## PdTeO4 in P21/c
r2SCAN shifted to the HSE06 gap results
calculated optical absorption onset relative to Eg: 0.09 eV
lowest photon energy with direct absorption coefficient α_dir ≥ 10 μm⁻¹: 1.88 eV
α_dir(589 nm): 28 per μm
theoretical maximum power conversion efficiency of a 0.5 μm thick solar cell from direct absorption: 29.9 %

## TlW(PO₄)₂ in No. 2
r2SCAN+U shifted to the HSE06 gap results
calculated optical absorption onset relative to Eg: 0.25 eV
lowest photon energy with direct absorption coefficient α_dir ≥ 10 μm⁻¹: 3.61 eV
α_dir(589 nm): 3.1 per μm
theoretical maximum power conversion efficiency of a 0.5 μm thick solar cell from direct absorption: 16.1 %